Computed values

| formula | space group | case | theory | remark | isotropic ²⁹Si hyperfine coupling a [MHz] | axial ²⁹Si hyperfine coupling b (A∥ = a + 2b) [MHz] |
|---|---|---|---|---|---|---|
| HfSiO4 | #141 | silicon–oxygen divacancy, charge -3, spin 1/2, about Cs symmetry, nucleus: Si with 4 O at 1.63 Å, 2.93 Å from the atom with the most spin | r2SCAN on HSE06 geometries | the isotropic part lacks core polarization | -48.1 | -0.90 |
| 4H-SiC | - | H interstitial defect adjacent to a H interstitial defect, 4H polytype, charge -1, spin 1/2, about C1 symmetry, nucleus: Si with 1 H at 1.81 Å and 4 C at 1.89 to 1.94 Å, 3.88 Å from the atom with the most spin | PBEsol on HSE06 geometries | this charge is never the stable one; the isotropic part lacks core polarization | -70.2 | -3.96 |
| diamond cubic Si | Fd-3m | Pd on Si's site next to interstitial H, charge 0, spin 1/2, about C1 symmetry, nucleus: Si with 4 Si at 2.35 to 2.37 Å, 5.89 Å from the atom with the most spin | r2SCAN on HSE06 geometries | the isotropic part lacks core polarization | -20.6 | -3.51 |
| low quartz (SiO2) | - | H interstitial defect adjacent to a Ga atom occupying a Si lattice site, charge -1, spin 1/2, about C1 symmetry, nucleus: Si with 4 O at 1.57 to 1.63 Å, 3.23 Å from the atom with the most spin | HSE | this charge is never the stable one; the isotropic part lacks core polarization | -15.4 | -1.38 |
| β-Si3N4 | - | O interstitial defect, charge -1, spin 1/2, about Cs symmetry, nucleus: Si with 1 O at 1.76 Å and 4 N at 1.77 to 1.92 Å, 1.76 Å from the atom with the most spin | r2SCAN on HSE06 geometries | this charge is never the stable one; the isotropic part lacks core polarization | 26.0 | -0.42 |
| Si2N2O | Cmc21 | Fe on Si's site, charge -2, spin 2, about C1 symmetry, nucleus: Si with 1 O at 1.64 Å and 3 N at 1.64 to 1.75 Å, 3.04 Å from the atom with the most spin | HSE | the isotropic part lacks core polarization | 2.00 | -0.48 |
| zinc blende Si0.5Ge0.5 | - | H interstitial defect adjacent to a missing Si atom, an ordered alloy, charge -2, spin 1/2, about Cs symmetry, nucleus: Si with 4 Ge at 2.40 Å, 6.22 Å from the atom with the most spin, mean of 2 alike | HSE | the isotropic part lacks core polarization | -6.47 | -0.98 |